- C10H6Cl2N4 (space group P-1): r2SCAN+D4 theoretical band gap 1.73 eV
- W3Se2Te4 (space group P-6m2), on the lattice of V3Se2Te4: r2SCAN+rVV10 theoretical band gap 0.18 eV
- ScAuPd4 (space group F-43m): DFT-HSE06 theoretical band gap 0.00 eV
- tetragonal Pd₂CuGa (space group P4/mmm), biaxially strained by +1.6% in the (001) plane: PBEsol+SOC theoretical band gap 0.00 eV
- orthorhombic Cu₂GaMnSe₄ (space group Fmm2): DFT-HSE06 theoretical band gap 0.00 eV
- tetragonal CaSrTi₂O₆ (space group I4̄2m), at 4 GPa: DFT-PBEsol theoretical band gap 2.26 eV
- orthorhombic ZrNiGe (space group Pnma), uniaxial [100] strain of +3%: DFT (LDA) theoretical band gap 0.00 eV
- cubic TiAg (space group Fd3̄m): DFT-HSE06 theoretical band gap 0.00 eV
- tetragonal LuHgSn₂ (space group P4/nmm): DFT-PBEsol theoretical band gap 0.00 eV
- tetragonal Au₅Zn₃ (space group P4/mmm): DFT-PBEsol theoretical band gap 0.00 eV
- monoclinic Ti₃ZrS₃Se₅ (space group Cm), at 4 GPa: OFR2 theoretical band gap 0.00 eV
- trigonal In₅AlP₄As₂ (space group P3m1), biaxially strained by +3% in the (112̄0) plane: HSEsol theoretical band gap 0.44 eV